Calculated properties

| Formula | Space group | Case | Theory | Remark | Result |
|---|---|---|---|---|---|
| ordered As2Te2.5Se0.5 | Cm | - | r2SCAN+rVV10 | - | formation enthalpy 0.0 eV per atom |
| Ta2Ti3C4 | C2/m | (001) surface | the study of adsorption in HSE06 (starting from r2SCAN's structures) | - | ΔE_ads(CO) at the HSE06 level -1.817 eV |
| Zr8C4N3 | C2/m | (010) surface | DFT (r2SCAN) | - | surface formation energy 1.7 J m-2 |
| Al3CuHf2 | R-3m | - | DFT (r2SCAN) | - | average formation energy E_f for a vacancy set 2.22 eV |
| ZrRh3B | Pm-3m | (221) surface | DFT (r2SCAN) | - | electron work function 4.4 eV |
| CdNdKTe3 | Cmcm | - | HSE06+D3 | 4f moments left out | total magnetic moment per atom 0.0 Bohr magnetons per atom |
| Hg27AsS26 | F-43m | - | HSEsol | - | calculated bandgap 0.0 eV |
| HeBa3In2O6 | I4/mmm | - | r2SCAN+rVV10 | - | formation enthalpy -2.2 eV per atom |
| Sn6PdSr2 | Cmce | (110) surface | DFT (PBEsol) | perhaps lowered by a distortion | surface formation energy 0.7 J m-2 |
| ordered Mo2Ga0.5Al0.5C | P-6m2 | - | DFT (r2SCAN) | - | V/N 13 Å3/atom |
| FeDy2N3 | Immm | oxygen at an interstitial site | DFT (PBEsol) | 4f moments left out | O–host binding energy for a single guest atom 1.04 eV; excess volume of the cell with one added O atom over the pristine cell 6.2 Å3; change in the cell's net magnetic moment due to a single oxygen interstitial 0.00 μB |
| Ga2W3 | P4/mbm | - | DFT (r2SCAN) | - | formation enthalpy 0.3 eV per atom |